Computed values

[CCSD(T)//ωB97X-D3(BJ)] gaseous OsMe2, name: dimethylosmium (remark: not checked against measurements): vertical ionization energy = 7.56 eV, adiabatic ionization energy = 7.54 eV, vertical electron affinity = 0.85 eV, adiabatic electron affinity = 1.20 eV, anion vertical detachment energy = 1.95 eV
[PBEsol] monoclinic HfO2, interstitial iron (Fe_i) diffusion, path: the lowest for long-range travel, charge +3 (remark: a change of spin could lower the barrier; not checked against measurements): migration barrier = 3.24 eV
[r²SCAN+rVV10] dried a-SiO2 with strained, exposed Si sites and 1.4 free OH/nm², reaction [C2H6N]* + MoO2Cl2 → Cl* + [C2H6N]MoO2Cl at a full inhibitor layer of (dimethylamino)trimethylsilane (bound by SiMe3(NMe2) → SiC3H9* + C2H6N*; 0.7 per nm²), surface cell area 1.45 nm² (remark: one patch of a glass that a learned potential made; the slab has a lower form): reacting Mo-N distance at the transition state = 2.01 Å, reacting Cl-Si distance at the transition state = 2.15 Å, reacting Mo-Cl distance at the transition state = 2.77 Å, reacting N-Si distance at the transition state = 2.66 Å
[r²SCAN] Hf0.5Zr0.5O2:Sc (Pca2₁, 6.25% cation-site substitution, 1.56% of O sites vacant for charge balance), film orientation (111), biaxial strain -1%, one Hf15Zr15Sc2O63 SQS, switching path: uniform, via tetragonal (remark: not checked against measurements): switching barrier = 44.9 meV per formula unit, energy of the reversed state relative to the start, with the dopants left in place = 5.7 meV per formula unit, spontaneous polarization (half the charge switched along c) = 50.3 μC/cm²
[r²SCAN] PtAl [P2_13], freestanding nanowire (growth direction [111], diameter 1.09 nm), modeled as a periodic Al27Pt27 cell of 54 atoms: share of the bulk's bonds lost in the ideal cut (bonds of up to 3.12 Å) = 25 %, share of undercoordinated atoms in the ideal cut = 72 %
[RPBE//r²SCAN+rVV10] β-ZrF4(100) slab with one ZrF4 unit added, reaction Zr* + F* + H(Me2amd)(g) → Zr(Me2amd)* + HF(g) (Me2amd = N,N'-dimethylacetamidinate) at the added Zr atom (originally bonded to 6 F), 1.54 nm² supercell (remark: not checked against measurements): reaction energy of the ligand's uptake = 0.36 eV
[HSE06 on r²SCAN geometries] amorphous InGaZnO4 of low density (4.75 g/cm³), In atom (bonded to 6 O; 2.80 Å from the defect) at interstitial H (charge -1; as a hydroxyl; nearest metals In at 2.5 Å, Zn at 2.5 Å, In at 2.8 Å, Ga at 2.9 Å and In at 3.0 Å) (remark: such values missed their lab check, which had only other elements; a learned potential made the glass; metals trap two of the electrons, and in HSE06 such forms are almost never as stable as charge +1): quadrupole coupling C_Q of ¹¹⁵In = -119 MHz
[LDA] Li/Ga co-substituted ZnO in the layered hexagonal phase, kept flat, with cation-site fractions of 8.33% and 8.33%, respectively, σ = 0, single SQS configuration, Zn40Li4Ga4O48 (remark: not checked against measurements): energy relative to the wurtzite phase = 82.6 meV per formula unit
[HSE06 ΔSCF] a-HfO2 on a-InGaZn4O7, O atom (bonded to 3 Hf at 2.08 to 2.22 Å; 3.9 Å from the defect's centre; 1.7 Å into the amorphous HfO2 from the interface) at an O vacancy with 2 N in place of 2 O beside it (charge 0; 1.1 Å into the amorphous InGaZn4O7 from the interface) in a stack (remark: atoms' shifts narrowly missed their lab check; one small model of the interface; includes a wider rearrangement of the stack): core-level O 1s binding-energy shift (relative to the same atom without the defect) = 0.00 eV
[r²SCAN+rVV10] slab model of the antipolar orthorhombic Pbca Hf0.5Zr0.5O2 (100) surface (free-standing, 6 cation layers), indices based on a 10.0 × 5.2 × 5.1 Å unit cell, alternating Hf/Zr layers, 1 NH substituted for O per 27 Å² on each side (remark: not checked against measurements; sensitive to the arrangement of H; the k-mesh can miss a band edge): ionisation energy (mean of both faces) = 5.75 eV, electron affinity (mean of both faces) = 2.60 eV, theoretical band gap (counting any surface states) = 3.15 eV
[DD-r²SCAN] CuAu-I ordered In0.5Ga0.5As, indium-on-arsenic antisite, spin magnetic moments of 1 and 0 μB in charge states +1 and 0, respectively (remark: such barriers missed their lab check, and real ones can be far lower): classical capture barrier from the configuration-coordinate curves (electron capture at charge +1) = 0.05 eV, Marcus capture barrier (electron capture at charge +1) = 0.07 eV, Marcus capture barrier (hole capture at charge 0) = 0.00 eV
[r²SCAN] amorphous Ga2O3, Ga atom (neighbours O at 1.88, 1.91, 1.94, 1.95 and 2.06 Å; nearest metal Ga at 2.71 Å), defect-free, quenched sample 4 (remark: not checked against measurements; a learned potential made the glass): initial-state Ga 1s binding-energy shift (relative to its element's mean in the defect-free film) = 0.11 eV
[rev-vdW-DF2] AlCl2I adsorbed on Al-terminated γ-TiAl(110) (remark: some starts fell apart, so it may be short-lived): shortest bond from adsorbate Al to surface Ti = 2.68 Å, shortest bond from adsorbate Al to surface Al = 2.77 Å, shortest bond from adsorbate Cl to surface Al = 2.38 Å, shortest bond from adsorbate I to surface Al = 2.98 Å, longest Al-Cl bond length within the adsorbate = 2.38 Å, Al-I bond length within the adsorbate = 2.67 Å
[a collision-limit estimate on ωB97M-V//PBE0-D3(BJ)] the gas-phase reaction Co(SiH3)(CO)4 → Co(SiH3)(CO)3 + CO (remark: not checked against measurements): log10 of an upper bound on the high-pressure rate constant in s⁻¹ (200 °C) = 3.2, log10 of an upper bound on the high-pressure rate constant in s⁻¹ (300 °C) = 5.8, log10 of an upper bound on the high-pressure rate constant in s⁻¹ (400 °C) = 7.6
[transition-state theory on optB88-vdW//r²SCAN+rVV10] amorphous Si3N4, surface groups: 4.3 NH2/nm² + 4.3 NH/nm², reaction C2F3O2* + H2 → CF3COOH + H* at a full inhibitor layer of CF3COOH (bound by CF3COOH + NH2* → C2O2F3* + NH3; 3.4 per nm²), 1.16 nm² periodic slab, gas held at 10 Pa (remark: r2SCAN+rVV10 missed its lab check on layers' densities and losses; its edge-sharing tetrahedra may be unusually reactive; one patch of a glass that a learned potential made; the slab has a lower form): Arrhenius activation energy of the reaction from the adsorbed state (250 °C) = 1.99 eV, log10 of the rate constant of the reaction from the adsorbed state in s⁻¹ (250 °C) = -9.2, log10 of the reverse rate constant in s⁻¹ (250 °C) = -2.7, Arrhenius activation energy of desorption of the gaseous product (250 °C) = 0.87 eV, log10 of the rate constant of desorption of the gaseous product in s⁻¹ (250 °C) = 8.7, log10 of the reaction probability per collision (250 °C) = -21.2
[RPBE on rescaled r²SCAN geometries] CoAl [Pm-3m], V_Al–F complex, F coordinated by 4 Al and 1 Co, one Co displaced from its lattice site onto the Al sublattice (remark: not checked against measurements; run without spin, though r2SCAN would give the crystal moments; run without spin, though it lies lower with spin): binding energy of interstitial F to the vacancy (positive if they attract, without zero-point energy) = 2.44 eV, binding energy of interstitial F to the vacancy (positive if they attract, with zero-point energy from r2SCAN) = 2.48 eV